| compound | system | functional | remark | share of sites whose stable charge is -1 [%] | share of sites whose stable charge is +1 [%] |
|---|---|---|---|---|---|
| H interstitial in amorphous Al-Sn-Zn-O (Al:Sn:Zn = 1:2:4) | 12 sampled electron trap sites, EF at the CBM | HISS | a learned potential made the glass; not checked against measurements | 50 | 50 |